DFT results

With HSE, we obtain for the MgZn2Se2Te (010) surface (space group Cm) (4.2 Å film) a computed band gap of 3.57 eV.
Calculations on La2Ir2Al3 (space group C2/m) with PET-OMAD-S (machine-learned potential) yield a shear modulus (Hill average) of 32.60 GPa, a Young's modulus (Hill average) of 88.21 GPa, a Poisson's ratio (Hill average) of 0.353, a longitudinal speed of sound in a polycrystal of 4.076 km/s, a transverse speed of sound in a polycrystal of 1.944 km/s and an elastic Debye temperature of 238.1 K.
With SCAN, we obtain for a neutral Cl vacancy (site 2 of 2) in KNa2LaCl6 (space group R3) (30-atom cell, from the pure elements) (remark: doubtful: it includes the strain energy of another functional's geometry) a defect formation energy of 4.67 eV.
Calculations on a nanosheet of MnNiS4 (space group C2/m) (2 layers) with r2SCAN+rVV10 yield a work function of 5.95 eV.
With DFT-LDA, we obtain for a neutral arsenic-site vacancy (V(As)) (site 1 of 4) in Ga3Al2PAs4 (space group P1) (30-atom cell, from the pure elements) (remark: doubtful: it includes the strain energy of another functional's geometry) a defect formation energy of 3.95 eV.
With GGA-PBEsol, we obtain for a hafnium-on-indium substitution (Hf(In)) in CsCl-type PdIn (1 in 16) a density of states within about 0.4 eV of the Fermi level of 0.385 states/eV per atom.
With r2SCAN+D3(BJ)-ATM, we obtain for Pt substituting for Pd (next to 6 Cu and 6 Pd) in Pd6Ag2Cu3 (space group R-3m) (16.7% Pt) a density of states within about 0.4 eV of the Fermi level of 0.671 states/eV per atom.
Calculations on the TiTaNiAu (110) surface (space group P4mm) (4.5 Å film) with HISS yield a density of states within about 0.2 eV of the Fermi level of 0.435 states/eV per atom.
Calculations on neutral interstitial aluminum (Al(i)) in La2Pt4AlSi3 (space group C222) (30-atom cell, from the pure elements) with r²SCAN yield a defect formation energy of 1.78 eV.
In the lab, ScB2 (P6/mmm) shows a work function of 2.8 eV (Richardson value, stabilized emission, thermionic emission). Calculations on the AlB2-type ScB2 (10-11) surface (space group P6/mmm) (4.3 Å film) with DFT-LDA yield a work function of 3.89 eV.
Calculations on a neutral rhodium-site vacancy (V(Rh)) in Fe3RhCo2 (space group P4/mmm) (24-atom cell) with GGA-PBEsol yield a density of states within about 0.4 eV of the Fermi level of 0.883 states/eV per atom, a spin polarisation near the Fermi level of -58.63 %, a net spin moment of the cell of 50.84 μB and a largest spin moment on one atom of 2.939 μB.
Calculations on Sr2Au3Bi (space group Fmmm) with r²SCAN yield a density of states within about 0.4 eV of the Fermi level of 0.277 states/eV per atom.
With r2SCAN+D3(BJ), we obtain for a niobium-on-indium substitution (Nb(In)) in CdIn2O4 (space group I4_1/amd) (1 in 8) (remark: doubtful) a substitution energy of -1.01 eV.
Calculations on Sc2Mn2PbSi (space group Imma) with optB88-vdW (remark: doubtful: it includes the strain energy of another functional's geometry) yield an energy of formation of -0.20 eV per atom.
Calculations on the Ta3Au2 (001) surface (space group I4/mmm) (7.6 Å film) with r2SCAN+SOC yield a work function of 4.92 eV.
Calculations on In2AlAs2Sb (space group I-4m2) with PET-OMat-S (machine-learned potential) yield a volume of 29.5 Å³ per atom.
With PET-MAD-S 1.6 (machine-learned potential), we obtain for Sn4PbSe5S (space group C2/m) a bulk modulus of 42 GPa.
Calculations on a gold-on-mercury substitution (Au(Hg)) (site 3 of 4) in CdHg2Te3 (space group P3m1) (1 in 12) with DFT-LDA (remark: doubtful: it includes the strain energy of another functional's geometry) yield a substitution energy of 0.53 eV.
With HSE, we obtain for Ti substituting for Bi in Bi4Ge3O12 (space group I-43d) (1 in 8) a substitution energy of -3.47 eV.
Calculations on the Hg2SiS4 (101) surface (space group I-42m) (5.0 Å film) with DFT-LDA (remark: doubtful: it includes the strain energy of another functional's geometry) yield a surface energy of 0.26 J/m².
With HSE, we obtain for a neutral nitrogen-on-gallium antisite (N(Ga)) in Sc3GaN (space group Pm-3m) (35-atom cell) a density of states within about 0.4 eV of the Fermi level of 0.452 states/eV per atom.
Calculations on PdPtSn2S8 (space group P-1) with r2SCAN+D3(BJ) yield a density of 5.328 g/cm³, a mean distance to the nearest neighbour of 2.420 Å, a lattice constant a of 5.930 Å, a lattice constant b of 7.171 Å, a lattice constant c of 7.171 Å and a mean distance from Pd to its 6 nearest neighbours of 2.406 Å.
Calculations on the Hf3P (110) surface (space group I-4) (15.0 Å film) with GGA-PBEsol yield a surface energy of 2.10 J/m².
Calculations on YCuSnS3 (space group Ama2) with r²SCAN yield an energy of formation of -1.22 eV per atom.
Calculations on the (110) surface of Sr3Ca4Zn (space group P4/mmm) (5.5 Å film) with r²SCAN yield a surface energy of 0.44 J/m².
Calculations on a neutral Mo-on-Ta antisite (site 1 of 2) in Ta2MoAlN2 (space group P4/nmm) (48-atom cell, from the pure elements) with PET-MAD-S 1.6 (machine-learned potential) yield a defect formation energy of 1.51 eV.
Calculations on SrNi2Ge (space group R-3m) with HSE yield a computed band gap of 0.00 eV.
Calculations on LiTi3O6 (space group R3) with r²SCAN yield a density of states within about 0.4 eV of the Fermi level of 0.364 states/eV per atom, a spin polarisation near the Fermi level of 46.15 % and a largest spin moment on one atom of 0.337 μB.
Calculations on a neutral Tl vacancy (site 1 of 2) in NaTl3Br4 (space group Cmmm) (32-atom cell) with HSE yield a computed gap between filled and empty levels of 0.000 eV.
Calculations on YTaIr2Sb2 (space group Pmn2_1) with SCAN+rVV10 (remark: doubtful: it includes the strain energy of another functional's geometry) yield an energy of formation of -0.92 eV per atom.
With r²SCAN, we obtain for Cr4SnS8 (space group F-43m) a volume of 20.0 Å³ per atom.
With GGA-PBEsol, we obtain for SrCaMoAgO6 (space group Cm) an energy of formation of -2.11 eV per atom.